DFT results

Q: What does HSE06 give for the Y–Sc complex (Y_Zr–Sc_Hf) in ordered Hf0.5Zr0.5O2 (space group Pc, No. 7) (polar orthorhombic phase, Hf and Zr in alternate (001) planes, charge -1, spin 1/2, about C1 symmetry, nucleus: Sc with 7 O at 2.11 to 2.33 Å, part of the defect, 2.12 Å from the atom with the most spin) (remark: not checked against measurements; this charge is never the stable one)?
A: The ⁴⁵Sc quadrupolar coupling constant CQ is -12.6 MHz and the EFG asymmetry parameter η is 0.24.